Calculated properties

formula  case  theory  remark  ⁶⁷Zn NMR quadrupolar coupling parameter C_Q [MHz]
amorphous InGaZnO₄  Zn atom (bonded to 4 O; 3.28 Å from the defect) at interstitial H (charge -1; as H on metal; nearest metals In at 1.9 Å, In at 2.0 Å, Zn at 3.3 Å, Zn at 3.3 Å and Ga at 3.3 Å)  HSE06 on r2SCAN geometries  such values missed their lab check; a learned potential made the glass; usually not the lowest form at this charge; the sign means little, as η is near 1  -9.2